Within DFT (PBEsol), YRu2B2 (I4/mmm) is found to have a ΔHf of -0.48 eV/atom. Within AM05, triclinic Au2ZnSnS3Se (P1, #1) is found to have a ΔHf of -0.21 eV/atom. stibnite-type Bi2S3 was studied in optB86b-vdW (remark: doubtful: it includes the strain energy of another functional's geometry), where its ΔHf equals -0.52 eV/atom. In the lab, it shows a formation enthalpy of -143.1 kJ/mol (bismuthinite). Within PET-OMat-S (machine-learned potential), rhombohedral Sr2Rh3Al (R-3m, #166) is found to have a ΔHf of -0.45 eV/atom. tetragonal CaCu2SiS4 (I-42m, #121) was studied in PET-MAD-S 1.6 (machine-learned potential), where its ΔHf equals -1.04 eV/atom. Within optB88-vdW, Cu2Sn3 (P-3m1) (remark: doubtful: it includes the strain energy of another functional's geometry) is found to have a ΔHf of 0.21 eV/atom. EuZn3In (I4mm) was studied in hybrid DFT (HSE06), where its ΔHf equals -0.26 eV/atom. Within DFT (LDA), trigonal InGeS3 (P-31m, #162) is found to have a ΔHf of -0.49 eV/atom. Within OFR2, tetragonal Tl3BiSe4 (I4/mmm, #139) is found to have a ΔHf of -0.36 eV/atom. Within hybrid DFT (HSE06), cubic MnWV4 (F-43m, #216) is found to have a ΔHf of 0.12 eV/atom. Within RPA@r²SCAN, tetragonal MgSeO4 (I-4, #82) is found to have a ΔHf of -1.57 eV/atom. When MgSeO4 (phase not stated) is measured, the formation enthalpy is -968.51 kJ/mol (298 K). trigonal Ca2FeO3 (P-3m1, #164) was studied in N12, where its ΔHf equals -2.12 eV/atom. Within DFT (r2SCAN), LuNbS3O (C2) is found to have a ΔHf of -1.86 eV/atom. Within DFT (PBEsol), cubic NaLi3TiS4 (P-43m, #215) is found to have a ΔHf of -1.33 eV/atom. Within MACE-MPA-0 (machine-learned potential), Ta2Au3 (P4/nmm) is found to have a ΔHf of -0.02 eV/atom. Sr3AsSb (Pmmn) was studied in SevenNet-0 (machine-learned potential), where its ΔHf equals -1.09 eV/atom. Within hybrid DFT (HSE06), trigonal V6CN2 (P-31m, #162) is found to have a ΔHf of -0.95 eV/atom. tetragonal Pt4Zn (I4/m, #87) was studied in r²SCAN+D3(BJ), where its ΔHf equals -0.26 eV/atom. CdHg2In3Sb3Te3 (Cm) was studied in DFT (PBEsol), where its ΔHf equals -0.15 eV/atom. monoclinic Li2Mg2TlGaO6 (C2, #5) was studied in DFT (PBEsol), where its ΔHf equals -1.95 eV/atom. Within optPBE-vdW, SiGeSb (P-3m1) is found to have a ΔHf of 0.26 eV/atom. Within r²SCAN+SOC, NbV2N (C2/m) is found to have a ΔHf of -0.83 eV/atom. Within r²SCAN+D3(BJ), trigonal Au3PO4 (P-3m1, #164) is found to have a ΔHf of -0.80 eV/atom. Within hybrid DFT (HSE06), orthorhombic ZnGeO3 (Amm2, #38) is found to have a ΔHf of -1.65 eV/atom.